crystal & symmetry & system & functional & remark & defect formation energy [eV] \\
\hline
ordered InP$_{0.75}$Sb$_{0.25}$ & P$\bar{4}$3m, #215 & point defect H$_{\mathrm{i}}^{0}$, 32-atom cell, chemical potentials of the pure elements & DFT (LDA) & doubtful: it includes the strain energy of another functional's geometry & 0.82 \\
PtZrSi$_{2}$ & Pmn2$_{1}$, #31 & point defect V$_{\mathrm{Pt}}^{0}$, 32-atom cell, chemical potentials of the pure elements & MACE-MPA-0 (machine-learned potential) & - & 1.75 \\